First-principles data

formula & case & method & remark & result \\
\hline
the reaction CH3CH* → CH2CH* + H* on Sc/Si-terminated ScSi(010) (axes c < a < b) & - & optB88-vdW//rev-vdW-DF2 & not checked against measurements & reaction energy for separately adsorbed reactants and products -0.47 eV \\
surface reaction BH$_{2}$OH_ads → BHOH_ads + H_ads on single-crystal W(110) & - & RPBE//rev-vdW-DF2 & not checked against measurements & reaction energy for separately adsorbed reactants and products -0.28 eV \\
the reaction NH3* + F* → NH2* + HF* on Al-terminated γ-TiAl(110) & - & r2SCAN+rVV10//rev-vdW-DF2 & not checked against measurements; the slab's lower magnetic state isn't used & reaction energy for separately adsorbed reactants and products 1.16 eV \\
Mo(110) bearing 3.6 terrace Br per nm² & etch step *MoBr3 + *Br → MoBr4(g) (the Mo is an adatom, and takes Br from the terrace), 1.12 nm² slab cell & RPBE//r2SCAN+rVV10 & not checked against measurements; the initial surface has a lower form; the open-shell product is less sure & energy of reaction with the products at infinite separation 3.51 eV \\